{"formula": "bare Mo(110)", "case": "reaction MoOF4 → MoF4* + O* at a full inhibitor layer of butanethiol (bound by BuSH → C4H9S* + ½ H2; 5.9 per nm²), less one molecule per cell,, 1.54 nm² cell", "xc": "r²SCAN+rVV10", "remark": "the inhibitors move aside, over an unknown barrier", "shorter reacting Mo-O distance at the transition state [angstrom]": 2.09, "longer reacting Mo-O distance at the transition state [angstrom]": 2.51}
{"formula": "amorphous Al₂O₃ film surface with an areal OH density of 7.2/nm²", "case": "reaction Mo(cht)(CO)3 → Mo(cht)(CO)2* + CO (Mo(cht)(CO)3 = tricarbonyl(cycloheptatriene)molybdenum) at a full inhibitor layer of (dimethylamino)trimethylsilane (bound by SiMe3(NMe2) + H* → SiC3H9* + C2H7N; 2.7 per nm²), less one molecule per cell,, 1.11 nm² supercell", "xc": "r²SCAN+rVV10", "remark": "an unconfirmed saddle; one patch of a glass that a learned potential made; the slab has a lower form", "length of the reacting Mo–O bond in the transition-state structure [angstrom]": 2.23, "length of the reacting Mo–C bond in the transition-state structure [angstrom]": 2.74}